Task: estimate the HSE06-D3(BJ)//r2SCAN+rVV10 result for the etch step *Ga + *OH + HF(g) → *Ga-F + H2O(g) (HF turning OH into H2O) on hydroxylated β-Ga2O3(010), with 5.8 terminal OH and 5.8 bridging OH per nm² (1.37 nm² supercell) (remark: not checked against measurements).
Answer: Ea (from the adsorbed state) 0.23 eV, barrier height relative to the separated reactants -0.55 eV and reverse activation barrier with respect to the adsorbed final state 0.48 eV

Q: What does HSE06 give for the point defect O_N in monoclinic ordered Sc0.125Al0.875N (space group Cm) (ordered alloy, Wyckoff position 2a, neighbors: 3 Al + 1 Sc, mean distance 1.92 Å) (remark: a lower state may be missing; a charge may not be stable; the host's gap may be too narrow; this method missed its lab check)?
A: The trap level Et − Ev (+1/0) is 4.79 eV, the trap depth Ec − Et (+1/0) is 0.59 eV, the trap level Et − Ev (0/-1) is 5.02 eV and the trap depth Ec − Et (0/-1) is 0.36 eV.